Computed values

[ωB97M-V//r²SCAN+rVV10] a-SiO2 surface terminated by 4.1 Si-CH3 nm⁻², reaction Hf(NEtMe)4 → Hf(NEtMe)3* + NEtMe* (opening one of the surface's Si-O bonds; Hf(NEtMe)4 = tetrakis(ethylmethylamido)hafnium), 1.45 nm² surface unit cell (remark: not checked against measurements; may include the release of crowding strain; one patch of a glass that a learned potential made; the slab may have a lower form): energy change from isolated reactants to adsorbed products, surface annealed = -0.73 eV
[ωB97M-V//r²SCAN+rVV10] bare a-HfO2, reaction C4H9S* → C4H8 + S* + H* at a full inhibitor layer of butanethiol (bound by BuSH → C4H9S* + H*; 0.8 per nm²), 1.19 nm² surface unit cell (remark: r2SCAN+rVV10 missed its lab check on layers' densities and losses; one patch of a glass that a learned potential made): ΔE‡ = 2.83 eV, reaction energy ΔE, products in the adsorbed state = 0.66 eV, energy change of reaction, with the gaseous product released from the surface = 1.25 eV, desorption energy E_des of the gas-phase product = 0.59 eV
[rev-vdW-DF2//r²SCAN+rVV10] clean Cu(111) surface, HfCl4 adsorbed on a full inhibitor layer of benzoic acid (bound by PhCOOH → C7H5O2* + ½ H2; 5.4 per nm²), less one molecule per cell,, 1.48 nm² surface unit cell (remark: not checked against measurements): energy change on adsorption of the intact molecule (negative if bound) = -0.31 eV
[transition-state theory on r²SCAN+rVV10] bare TiN(100), reaction MoCl5 → MoCl4* + Cl* at a full inhibitor layer of ethanethiol (bound by EtSH → C2H5S* + ½ H2; 5.0 per nm²), less one molecule per cell,, 1.78 nm² cell, gas at 10 Pa (remark: not checked against measurements; from a constrained structure, not a true saddle; the product can fall back, so it assumes a further step that takes 1 s; with estimated vibrations): log₁₀ of the net reaction rate per surface site (s⁻¹) at 250 °C, side reactions ignored = -2.5, log₁₀ of the net reaction rate per surface site (s⁻¹) at 400 °C, side reactions ignored = -1.8, log₁₀ of the net reaction rate per surface site (s⁻¹) at 550 °C, side reactions ignored = -1.4
[transition-state theory on r²SCAN+rVV10] clean Ru(0001) surface, reaction [C4H9S]* + CoCp2 → C5H5* + [C4H9S]Co(C5H5) (CoCp2 = bis(cyclopentadienyl)cobalt) at a full inhibitor layer of butanethiol (bound by BuSH → C4H9S* + ½ H2; 5.7 per nm²), less one molecule per cell,, 1.57 nm² supercell, gas pressure 10 Pa (remark: not checked against measurements; from a constrained structure, not a true saddle; the separated products may be too high; the true top may be higher; with estimated vibrations): log₁₀ of the net reaction rate per surface site (s⁻¹) at 150 °C, side reactions ignored = -17.1, log₁₀ of the net reaction rate per surface site (s⁻¹) at 250 °C, side reactions ignored = -14.0, log₁₀ of the net reaction rate per surface site (s⁻¹) at 350 °C, side reactions ignored = -11.9
[rev-vdW-DF2//r²SCAN+rVV10] amorphous Si3N4 with 4.3 F and 4.3 NH per nm², reaction Ru(PhEt)(Et-chd) → Ru(PhEt)* + Et-chd (Ru(PhEt)(Et-chd) = (1-ethyl-1,4-cyclohexadiene)(ethylbenzene)ruthenium), 1.16 nm² cell (remark: not checked against measurements; its edge-sharing tetrahedra may be unusually reactive; one patch of a glass that a learned potential made; the slab has a lower form): reaction energy with the products still adsorbed, referenced to the separated reactants = 0.05 eV, overall energy change of reaction from isolated reactants to isolated products = 0.49 eV, desorption energy E_des of the gas-phase product = 0.44 eV
[transition-state theory on rev-vdW-DF2//r²SCAN+rVV10] clean Mo(110) surface, Mo(CO)6 adsorbed on a full inhibitor layer of hexafluoroacetylacetone (enol) (bound by Hhfac → C5HO2F6* + ½ H2; 2.6 per nm²), less one molecule per cell,, 1.54 nm² surface unit cell (remark: not checked against measurements; with estimated vibrations): log10 of the rate constant for non-dissociative desorption in s⁻¹ at 150 °C = 10.4, log10 of the rate constant for non-dissociative desorption in s⁻¹ at 250 °C = 12.3
[optB88-vdW//r²SCAN+rVV10] bare W(110), reaction HfCl4 → HfCl3* + Cl* at a full inhibitor layer of octylphosphonic acid (bound by OctPO3H2 → PC8H18O3* + ½ H2; 5.4 per nm²), less one molecule per cell,, 1.48 nm² cell (remark: not checked against measurements; a structure isn't fully relaxed; the reference layer relaxed to a lower form; the top may be a constrained point on the way into the layer; the true top may be higher): transition-state level, with the zero of energy at the separated reactants = 1.55 eV, ΔE_TS = E_TS(with inhibitor) − E_TS(without inhibitor), best site on each surface = 3.99 eV